DFT results

Calculations on the carbon-vacancy pair ($\mathrm{C_{N}}$–$\mathrm{V_{N}}$) in c-BN (charge state -1, total spin 1/2, point group approx. Cs) with HSE06 yield a total boron spin population of 0.85 electrons, a total carbon spin population of 0.00 electrons and a total nitrogen spin population of 0.15 electrons. With DD-PBE0 on HSE06 geometries, we obtain for the boron-chlorine pair ($\mathrm{B_{Si}}$–$\mathrm{Cl_{C}}$) in 4H-CSi (4H crystal, complex on hexagonal (h) carbon and cubic (k) silicon sites, Q = +1, electron spin 1/2, roughly C1 geometry) a total boron spin population of 0.03 electrons, a total carbon spin population of 0.27 electrons, a total chlorine spin population of 0.02 electrons and a total silicon spin population of 0.69 electrons. With r2SCAN on HSE06 geometries, we obtain for the boron-titanium pair ($\mathrm{B_{Si}}$–$\mathrm{Ti_{Si}}$) in beta-N$_{4}$Si$_{3}$ [P6$_{3}$/m, hexagonal] (charge state 0, total spin 1/2, point group approx. Cs) a total boron spin population of -0.01 electrons, a total nitrogen spin population of 1.03 electrons, a total silicon spin population of 0.00 electrons and a total titanium spin population of -0.02 electrons.